First-principles data

Within DFT (r2SCAN), an O atom (bonded to 2 Ga and 1 Zn; 3.50 Å from the defect) at an O vacancy holding one H (charge -1; as H on metal; the missing O was bonded to 1 In and 3 Zn; nearest metals Zn at 1.7 Å, Zn at 1.9 Å, Zn at 2.6 Å, In at 3.1 Å and Ga at 3.3 Å) in amorphous InGaZnO4 (remark: such values missed their lab check; a learned potential made the glass; metals trap two of the electrons, and in HSE06 such forms are almost never as stable as charge +1) is found to have a nuclear quadrupole coupling constant C_Q of ¹⁷O of 5.20 MHz and an electric field gradient asymmetry parameter of 0.13.